Calculated properties

[r²SCAN] Ga₃Nb₁₂Sb (Pmmm, #47): net magnetization = 0.00 Bohr magnetons per atom
[r2SCAN+rVV10] NpAs₂ (P4/nmm, #129): density ρ = 9.89 g/cc, formation energy with respect to competing phases = 38 meV per atom, cohesive energy E_c = 4.58 eV/atom, DOS at the Fermi level = 0.40 per eV per atom
[HSE06] ScAsTe (Pnma, #62): calculated band-gap energy = 0.55 eV
[r2SCANh] ordered BeTe₀.₀₆₂₅Se₀.₄₃₇₅S₀.₅ (I-42m, #121): E_f = -1.05 eV/atom
[r²SCAN] Hf₅N₂ (C2/c, #15): elongation of the equilibrium morphology = 1.1, Wulff shape flatness = 1.02, Wulff area fraction of the main facet family = 27 %, weighted surface energy of the Wulff shape = 2.132 J/m^2, formation energy of a 5-nanometer particle = -0.880 eV/atom, equilibrium morphology sphericity = 0.94
[r²SCAN] Dy2Nb3Si4 (Pnma): V/N = 18.0 Å³/atom
[RPBE] LaNi5Si2 (Immm), (103) surface: E_ads(H) from RPBE = -0.492 eV, RPBE adsorption energy of CO = -1.59 eV, DFT-RPBE adsorption energy of atomic hydrogen minus that of CO = 1.10 eV
[r²SCAN] TiMg₆O₈ (Fm-3m, #225), (311)-oriented surface (remark: may be polar): surface energy σ = 2.04 J/m^2
[r²SCAN] ScAgBaTe₃ (Cmcm, #63): E_f = -1.35 eV/atom
[r²SCAN] Ho4CdS2 (Cmcm): density ρ = 8.17 g/cc, formation energy with respect to competing phases = 1 meV per atom, DOS at the Fermi level = 0.64 per eV per atom
[r²SCAN] YPdAg2 (I4/mmm): calculated band-gap energy = 0.00 eV
[r2SCAN+rVV10] chalcopyrite CuTlTe₂: γ_(001) for the most stable termination = 0.346 J/m^2
[HSE06] VCa₂O₃ (P-3m1, #164): V/N = 12.3 Å³/atom
[r²SCAN] In₂Mg₄La (P4₂/mnm, #136), H interstitial: binding energy for single-H insertion = 0.31 eV, partial atomic volume of a single added H atom = 1.1 Å3, ΔM_tot of the cell on adding one H atom = 0.00 μ_B
[r²SCAN] CuRh₃Ti₂ (P-3m1, #164): density ρ = 9.31 g/cc, formation energy with respect to competing phases = -18 meV per atom, cohesive energy E_c = 5.64 eV/atom, DOS at the Fermi level = 0.23 per eV per atom
[r²SCAN] pyrochlore Mn₂Tl₂O₇, He interstitial: binding energy for single-He insertion = -1.44 eV, partial atomic volume of a single added He atom = 3.4 Å3, ΔM_tot of the cell on adding one He atom = 0.00 μ_B
[r²SCAN] Pd₅MgSi (P4/mmm, #123): density ρ = 9.09 g/cc, formation energy with respect to competing phases = -1 meV per atom, cohesive energy E_c = 4.44 eV/atom, DOS at the Fermi level = 0.31 per eV per atom
[r2SCAN+rVV10] In₄PdLi (I4/mcm, #140): E_f = -0.35 eV/atom
[r2SCAN+U] Ni₈TiSn₇B₁₆O₄₈ (R-3, #148): V/N = 9.4 Å³/atom
[HSE06] Y₃LaO₆ (Ia-3, #206): calculated lowest direct bandgap = 5.56 eV, density ρ = 5.32 g/cc, formation energy with respect to competing phases = 26 meV per atom
[OFR2] Ti₄N₃ (R-3m, #166): V/N = 10.6 Å³/atom
[LDA] Mg₅SrGe₂ (Immm, #71), (121)-oriented surface: workfunction = 3.79 eV
[r²SCAN] hexagonal Pd₂Ge, Cl interstitial (remark: with the framework broken): binding energy for single-Cl insertion = -2.07 eV
[r2SCAN+U] LiVSiO4 (Pnma) (remark: the magnetic order is undecided): site magnetic moment (max.) = 1.56 μ_B, μ_0M_s = 0.34 T, energetic preference for ferromagnetism over the lowest-lying alternative ordering = 0.0 meV per magnetic atom
[r2SCAN+rVV10] PdBiS (P2₁3, #198), (100)-oriented surface: molecular adsorption energy of CO₂ with the functional used = -0.32 eV
[r²SCAN] InSbSe (Pbam, #55): V/N = 31.9 Å³/atom
[r2SCAN0] Sr23PbHf4O32 (Cmmm): V/N = 17.2 Å³/atom
[r²SCAN] ReSbO₆ (R-3, #148): net magnetization = 0.00 Bohr magnetons per atom
[r2SCAN+D4] NdTe5 (Pnma): density ρ = 6.12 g/cc, formation energy with respect to competing phases = 61 meV per atom, DOS at the Fermi level = 0.17 per eV per atom
[r2SCAN, against HSE06's band edges] ordered Mg₀.₅Hg₀.₅SiAs₂ (I-4, #82), Al dopant on a Si site: defect donor level below the conduction band edge = 1.42 eV, acceptor ionization energy ΔE_A from the valence band edge = 0.06 eV, ionisation energy of the defect's deepest level with respect to the closer band edge = 0.06 eV
[r²SCAN] Nb₂Mn₂Zn₂O₉ (P-3c1, #165): shear modulus μ = 48 GPa, E = 132 GPa
[r²SCAN] Al₅Cu₂Y (Immm, #71): V/N = 16.7 Å³/atom